Formula & Symmetry & System & Method & Remark & Result \\
\hline
atomic O on the stepped Ir(211) surface & - & 1.4 O atoms/nm², most stable site & rev-vdW-DF2 & - & frozen-host frequency of the lowest-lying of the three vibrational modes of the oxygen atom 157 cm-1; wavenumber ν̃ of the second highest of three localised oxygen vibrations in a static lattice 439 cm-1; wavenumber ν̃ of the highest of three localised oxygen vibrations in a static lattice 553 cm-1 \\
gas-phase silylation Ni(Me-amd)2 + SiH4 → Ni(Me-amd)(SiH3) + HMe-amd & - & HMe-amd: N,N'-dimethylacetamidine, Me-amd: N,N'-dimethylacetamidinate & transition-state theory with Eckart tunneling on r²SCAN-D4//ωB97X-D3(BJ) & not checked against measurements; needs a change of spin, so may be far slower & log10 of the high-pressure-limit rate constant (cm³ molecule⁻¹ s⁻¹) for the triplet pathway at 100 °C -22.6; log10 of the high-pressure-limit rate constant (cm³ molecule⁻¹ s⁻¹) for the triplet pathway at 200 °C -20.2; log10 of the high-pressure-limit rate constant (cm³ molecule⁻¹ s⁻¹) for the triplet pathway at 300 °C -18.6; log10 of the high-pressure-limit rate constant (cm³ molecule⁻¹ s⁻¹) for the triplet pathway at 400 °C -17.5 \\
amorphous Hf2Si2O5N2 & - & reaction Si-N + HBr → Si-Br + H-N of one molecule with one Si-N bond, at one 1.78 Å bond picked for a low transition state, with the attacked Si bonded to 2 O and 2 N, and the leaving N to 1 Si and 3 Hf at angles of 98°, 112° and 136° to the bond, with the molecule beside it, before it reacts & r²SCAN+rVV10 & a learned potential made the glass; other bonds change too & distance between the attacked Si and the leaving N 1.77 Å; Si···Br separation of the attacked centre and the guest molecule's Br 4.48 Å; distance between the attacking molecule's bromine and the transferring hydrogen 1.45 Å; leaving N–transferred H separation 3.32 Å \\
bilayer of H-MoSTe (S-Mo-Te from the bottom) on H-MoSTe (Te-Mo-S from the bottom) in AbA BaB stacking & - & atomic planes listed from the bottom, A/B/C for anions and a/b/c for cations & HSE06 on r²SCAN+rVV10 geometries & not checked against measurements & vacuum-aligned VBM at Γ (upper-side vacuum) -4.055 eV; fraction of the VBM state localized on layer 1 from the bottom 50 %; fraction of the VBM state localized on layer 2 from the bottom 50 %; CBM energy at the K point referenced to the top-surface vacuum level -3.227 eV; projected weight of the lowest-energy conduction band state on layer 1 from the bottom 50 %; projected weight of the lowest-energy conduction band state on layer 2 from the bottom 50 % \\
ZrSiO4 & I41/amd & vacancy–vacancy complex (VO–VO), charge -1, spin 1/2, about C2 symmetry, nucleus: O with 1 Si at 1.64 Å and 2 Zr at 2.12 to 2.23 Å, 2.23 Å from the atom with the most spin, mean of 2 alike & DD-PBE0 on HSE06 geometries & this charge is never the stable one & isotropic ¹⁷O HFCC 0.12 MHz; uniaxial hyperfine constant b of the oxygen-17 nucleus (A∥ = a + 2b) -1.64 MHz; e²qQ/h for ¹⁷O -3.31 MHz; spin density integrated over the atom's Voronoi cell 0.026 electrons \\
CaTiO3 perovskite, Ca site shared with 1 Bi and 1 K per 8 formula units & - & most stable arrangement identified, unstressed, Pmm2 (No. 25) & r²SCAN+rVV10 & not checked against measurements; functionals give different space groups & theoretical band gap 2.56 eV \\
non-crystalline In2O3 & - & metal with a share of the trapped electrons at interstitial H (charge -1; with two electrons trapped on metals) & HSE06 on r²SCAN geometries & such values missed their lab check, which had only other elements; a learned potential made the glass; most sites may ionize in a larger cell; some sites aren't minima in HSE06; most sites include a lasting rearrangement of the glass; most sites are probably less stable than at charge +1 & absolute value of C_Q(¹¹⁵In), averaged over the 12 sites with 5-fold oxygen coordination 193 MHz \\
CH3CH2I* → CH3CHI* + H* step on ruthenium(0001) carrying 1.9 preadsorbed 1,3-cyclohexadiene (chd) molecules per nm² & - & 1.59 nm² cell, chd: 1,3-cyclohexadiene & RPBE//rev-vdW-DF2 & only an estimate, as no saddle converged; further bonds break past the saddle; the top lies below the separated reactants or products & reaction barrier measured from the adsorbed reactant 0.77 eV \\